DFT results

rev-vdW-DF2 predicts that the dissociation of Ta(CH3)2Cl* into Ta(CH3)2* and Cl* on N-terminated ε-TaN(10-11) (remark: this method puts whole depositions too far uphill) has a reaction energy (each species adsorbed separately) of -0.36 eV.
r2SCAN meta-GGA predicts that an Al-for-Zr substitution paired with a vacant O site in monoclinic zirconia (energetically preferred configuration in each charge state) (remark: not checked against measurements) has a transition level above valence band (+1/0) of 3.44 eV, a pressure coefficient of the transition level's height above the valence band (+1/0) of 8 meV/GPa and a pressure coefficient of the transition level's depth below the conduction band (+1/0) of -7 meV/GPa.
HSE06 on r2SCAN geometries gives a Zn atom (bonded to 5 O; 3.62 Å from the defect) at an O vacancy holding two H (charge 0; as two H on metals; the missing O was bonded to 3 In and 1 Ga; nearest metals Ga at 1.7 Å, In at 2.1 Å, In at 2.3 Å, In at 2.6 Å and Zn at 3.4 Å) in amorphous form of InGaZnO4 (remark: such values missed their lab check; a learned potential made the glass) a quadrupole coupling C_Q of ⁶⁷Zn of 31.9 MHz.
ωB97M-V//r2SCAN+rVV10 predicts that SiH(NMe2)3 adsorbed on dried amorphous SiO2, with strained, exposed Si and 1.4 free OH per nm² (coverage 0.69 per nm², reacted: split into SiC4H13N2 (on O) and C2H6N (on Si), 1 Si-N bond opened) (remark: the same calculation in r2SCAN+rVV10 missed its lab check; one small patch, and a learned potential made the glass; the surface is metastable, as it has a lower form; other products may be lower) has a reactive adsorption energy from the gas (negative if exothermic) of -3.76 eV.
rev-vdW-DF2 predicts that SiHCH3* dissociation into CH3* and SiH* on Mo(110) (remark: this method missed its lab check) has an activation barrier from the adsorbed reactant of 1.06 eV.
HSE06 hybrid DFT gives Al–Ti co-doped polar o-phase ZrO2 (Pca2_1) with Al on 12.5% and Ti on 6.25% of cation sites, compensated by vacancies on 3.12% of O sites (zero stress, one Zr26Al4Ti2O62 special quasirandom structure (SQS)) (remark: not checked against measurements; the polar phase is strongly distorted) a mean optical permittivity of 4.46.
r2SCAN-D4//ωB97X-D3(BJ) gives the gas-phase dissociative ionization e⁻ + GeHMeCl → GeMeCl + H⁺ + 2 e⁻ (remark: not checked against measurements) a thermochemical threshold energy at 0 K of 15.57 eV.
CCSD(T)//PBE0-D3(BJ) gives the gas-phase reaction Zr(NMe2)3(OMe) → ZrH(NMe2)3 + HCHO (remark: not checked against measurements; the saddle lies below the separated products) an activation enthalpy at 298 K (one step) of 235.6 kJ/mol.